Formula & Case & Functional & Remark & Result \\
\hline
pristine monoclinic HfO$_{2}$($\bar{1}$11) & surface O atom (bonded to H and 2 Hf; 0.1 Å above the adsorbate-free surface's top heavy atom) beside reacted acetic acid (split into C2H3O2 (on Hf) and H (on O)), at a coverage of 0.76/nm² & r2SCAN on r2SCAN+rVV10 geometries & other products may be lower & Bader charge of O (ground state) -1.29 e; Bader charge of O (with the core hole, counting its charge) -0.81 e \\
α-cristobalite SiO2(101) with 4.9 single silanols per nm² & O atom (in C4H10AlO4; bonded to O and Al) of the adsorbed product of the step O-AlMe(OiPr)* + O3 → O-Al(OiPr)(OOOMe)* (earlier: AlMe2(OiPr) monomer binds at O-H and loses Me as CH4), coverage 0.61 per nm² & r2SCAN on r2SCAN+rVV10 geometries & the product may have lower forms & Bader charge of O (ground state) -0.71 e \\